Calculated properties

r2SCAN predicts that the C-H pair (interstitial C and interstitial H) in Cu (space group Fm-3m) (108-site supercell, 3.63 Å apart, sharing 1 host neighbour, C beside 6 Cu, H beside 6 Cu) has a change in relaxation volume upon pair formation of 0.1 Å³, a largest displacement among the host lattice atoms of 0.15 Å, a QTAIM atomic charge q(C) of -0.94 e, a nearest C–Cu separation of 1.89 Å, a QTAIM atomic charge q(H) of -0.28 e and a nearest H–Cu separation of 1.73 Å.